Computed values

CdSiN2 (space group No. 160), lattice parameters set to ZnSiN2 values / PBE / average distance from each atom to its closest neighbor: 1.772 Å / avg. NN distance at the Cd site (4 neighbors): 2.073 Å
cubic perovskite NbSrO3 (space group No. 221), under biaxial strain of +1.5% in the (110) plane, other dimensions fixed / PBE / average distance from each atom to its closest neighbor: 2.214 Å / shortest bond length from Sr to its first coordination sphere: 2.872 Å / d_max from Sr to its first coordination shell: 2.915 Å
AsSbSTe2, nanosheet, in-plane εxx = εyy = +1.5% / PBEsol / average distance from each atom to its closest neighbor: 2.797 Å / separation of the outermost nuclei along the surface normal: 6.777 Å / shortest bond length from S to its first coordination sphere: 2.684 Å / d_max from S to its first coordination shell: 2.684 Å
AlCrB3 (space group No. 8), under biaxial strain of -3% in the (001) plane, other dimensions fixed / PBEsol / average distance from each atom to its closest neighbor: 1.898 Å / shortest bond length from Al to its first coordination sphere: 2.167 Å / d_max from Al to its first coordination shell: 2.487 Å
SnS2 (tin disulfide), nanosheet / PBEsol / average distance from each atom to its closest neighbor: 2.412 Å / separation of the outermost nuclei along the surface normal: 3.077 Å / cell length a: 3.715 Å / avg. NN distance at the Sn site (4 neighbors): 2.412 Å
Mn3Ge (space group No. 221), lattice parameters set to Ni3Ge values / PBE / average distance from each atom to its closest neighbor: 2.530 Å / avg. NN distance at the Mn site (12 neighbors): 2.530 Å
SnSi5C6 (space group No. 156), under biaxial strain of -4.5% in the (0001) plane, other dimensions fixed / PBE / average distance from each atom to its closest neighbor: 1.870 Å / shortest bond length from C to its first coordination sphere: 1.819 Å / d_max from C to its first coordination shell: 2.020 Å
GaAs (gallium arsenide), +3% strain along the [110] axis, no transverse cell relaxation / PBE / average distance from each atom to its closest neighbor: 2.510 Å / shortest bond length from As to its first coordination sphere: 2.510 Å / d_max from As to its first coordination shell: 2.536 Å
Hg2Sc3La3C2 (space group No. 115), lattice parameters set to La3Sc3Tl2C2 values / PBEsol / average distance from each atom to its closest neighbor: 2.548 Å / avg. NN distance at the Hg site (12 neighbors): 3.426 Å
SnSiO4 (space group Cmmm), +5.4% shear strain between [100] and [001] / PBE / average distance from each atom to its closest neighbor: 1.847 Å / shortest bond length from Si to its first coordination sphere: 1.775 Å / d_max from Si to its first coordination shell: 1.882 Å
AlGa3In3Sb7 (space group No. 160), -3% strain along the [0001] axis, no transverse cell relaxation / PBE / average distance from each atom to its closest neighbor: 2.697 Å / shortest bond length from Ga to its first coordination sphere: 2.645 Å / d_max from Ga to its first coordination shell: 2.727 Å
RuNi (space group No. 123), lattice parameters set to NiFe values / PBEsol / average distance from each atom to its closest neighbor: 2.475 Å / avg. NN distance at the Ru site (12 neighbors): 2.480 Å
LaAlGe (lanthanum aluminum germanide) (space group No. 187), lattice parameters set to LaGaGe values / PBE / average distance from each atom to its closest neighbor: 2.785 Å / avg. NN distance at the Al site (3 neighbors): 2.518 Å
ZnCo3F8 (space group No. 10), +3% strain along the [010] axis, no transverse cell relaxation / PBE / average distance from each atom to its closest neighbor: 2.039 Å / shortest bond length from F to its first coordination sphere: 2.031 Å / d_max from F to its first coordination shell: 2.122 Å
Fe3GeS4O (space group No. 187), lattice parameters set to V3GeS4O values / PBE / average distance from each atom to its closest neighbor: 2.229 Å / avg. NN distance at the Fe site (5 neighbors): 2.474 Å
PtTe2 (platinum ditelluride), nanosheet / PBE / average distance from each atom to its closest neighbor: 2.702 Å / separation of the outermost nuclei along the surface normal: 2.775 Å / cell length a: 4.015 Å / avg. NN distance at the Te site (3 neighbors): 2.702 Å
zinc-blende boron phosphide (space group No. 216), +3% strain along the [111] axis, no transverse cell relaxation / PBE / average distance from each atom to its closest neighbor: 1.980 Å / shortest bond length from B to its first coordination sphere: 1.980 Å / d_max from B to its first coordination shell: 2.019 Å
Zn2CdMgO4 (space group No. 99), lattice parameters set to MgCdSn2O4 values / r²SCAN+rVV10 / average distance from each atom to its closest neighbor: 2.005 Å / avg. NN distance at the Zn site (4 neighbors): 1.989 Å
SnZrSe4, nanosheet, in-plane εxx = εyy = +1.2% / PBEsol / average distance from each atom to its closest neighbor: 2.689 Å / separation of the outermost nuclei along the surface normal: 3.151 Å / shortest bond length from Sn to its first coordination sphere: 2.699 Å / d_max from Sn to its first coordination shell: 2.790 Å
WCoP (space group No. 62), sheared by +3.6% between the [001] and [100] axes / PBEsol / average distance from each atom to its closest neighbor: 2.236 Å / shortest bond length from Co to its first coordination sphere: 2.164 Å / d_max from Co to its first coordination shell: 2.327 Å
MoW2NbSe8 (space group No. 156), under biaxial strain of -3.6% in the (0001) plane, other dimensions fixed / PBE+D3(BJ) / average distance from each atom to its closest neighbor: 2.526 Å / shortest bond length from Mo to its first coordination sphere: 2.510 Å / d_max from Mo to its first coordination shell: 2.510 Å
La3Al (space group P63/mmc), on the lattice of Ce3Al / PBE / average distance from each atom to its closest neighbor: 3.145 Å / avg. NN distance at the La site (12 neighbors): 3.331 Å
V3SSe2Te3, nanosheet, lattice parameters set to Pt3SSe2Te3 values / rev-vdW-DF2 / average distance from each atom to its closest neighbor: 2.598 Å / separation of the outermost nuclei along the surface normal: 14.10 Å / avg. NN distance at the V site (6 neighbors): 2.654 Å
PbScPBr2 (space group No. 187), lattice parameters set to ScPbPI2 values / r²SCAN+rVV10 / average distance from each atom to its closest neighbor: 2.846 Å / avg. NN distance at the Br site (3 neighbors): 3.087 Å